First-principles data

Formula  Space group  Case  Functional  Result
monoclinic Li2Mg3Ti6O16  P2_1, no. 4  -  r2SCAN  computed minimum direct band gap 3.96 eV
trigonal Ag2InGaO4  P-3m1, no. 164  -  HSE06  net magnetization 0.00 Bohr magnetons per atom
Ta2GaC MAX phase  P6_3/mmc, no. 194  gap: HSE06  Meep, on r²SCAN  mask-induced best-focus difference between two pitches 6.0 nm; dense-line contrast of the mask 95.1 %
triclinic CuNbO3F  P-1, no. 2  -  r²SCAN+U+rVV10  B0 101 GPa
hexagonal V2GeN  P6_3/mmc, no. 194  -  r2SCAN  B0 160 GPa
cubic Ca3AuN  Pm-3m, no. 221  -  r2SCAN  modulus of rigidity 32 GPa; elastic modulus 82 GPa
monoclinic Ag2CdSiTe3S  Cm, no. 8  -  HSEsol  computed band gap 1.15 eV
rhombohedral GeSb3Se6  R3, no. 146  (11-23) surface plane  r²SCAN+rVV10  surface energy σ 0.23 J/m²